Calculated properties

formula, symmetry, case, functional, remark, substitutional energy [eV]
RuTiSi, "Pnma, #62", "Nb_Ti, site fraction 1/8", HSE06, -, 0.74
TlKTe2, "I4/mcm, #140", "I_Te, site fraction 1/16", PBEsol, doubtful, -0.99
SnPb5S2Te4, "Pm, #6", "Sb_Pb (site 3 of 5), site fraction 1/10", LDA, doubtful: it includes the strain energy of another functional's geometry, 1.14
ZnBeSi2As4, "I-4, #82", "In_Zn, site fraction 1/4", PBEsol, -, 1.18
CdCaBaSb2, "Cmc21, #36", "Ag_Cd, site fraction 1/6", optB88-vdW, doubtful: it includes the strain energy of another functional's geometry, 0.54
Ba2MgTeO6, Fm-3m, "Sc substituting for Ba, 1 in 8", HSE06, doubtful: it includes the strain energy of another functional's geometry, 2.12
In3AgAu2YCa2, "Cm, #8", "Cd_Ca, site fraction 1/6", r2SCAN, -, 1.57
VHf2Te6, "P-1, #2", "Fe_V, site fraction 1/4", HSE06, doubtful: it includes the strain energy of another functional's geometry, 1.89